Calculated properties

Within r²SCAN, a Li2 Si1 Zn1(0001) slab (P6_3/mmc, hexagonal) (thickness t = 4.1 Å) is found to have a specific surface energy of 0.43 J/m^2.

a Cs1 S2 V1(001) slab (C2/c, monoclinic) (thickness t = 10.3 Å) was studied in GGA-PBEsol, where its specific surface energy equals 0.68 J/m^2.

a Hf1 N5 Y4(110) slab (I4/m, tetragonal) (thickness t = 21.3 Å) was studied in DFT-LDA (remark: doubtful: it includes the strain energy of another functional's geometry), where its specific surface energy equals 2.08 J/m^2.

Within r²SCAN, an Al1 As2 Hf6(10-10) slab (P-62m, hexagonal) (thickness t = 6.3 Å) is found to have a specific surface energy of 1.80 J/m^2.